DFT results

[PBEsol ΔSCF on r2SCAN+rVV10 geometries] clean (10-10) surface of GaN, C atom (in CH3; bonded to 3 H, and to Ga of the surface; one of 2 alike) of reacted AlMe3 (split into CH3Al (on Ga and N) and 2 × CH3 (on Ga)), adsorbed at a surface density of 1.01 × 10¹⁴ per cm² (remark: not checked against measurements; other products may be lower): core-level C 1s binding-energy shift (relative to C bonded to 3 H and Al in gaseous AlMe3) = -1.03 eV
[HSE06+rVV10 on r2SCAN+rVV10 geometries] single Re atom on free-standing ML 1H-WS2 with an in-plane S divacancy, both vacancies in the top face at adjacent sites (remark: not checked against measurements; from below, a trap on the path costs more to leave; assumes that the spin changes freely): barrier to pass through the sheet from where it lands (from above) = 3.74 eV, barrier to pass through the sheet from where it lands (from below) = 2.17 eV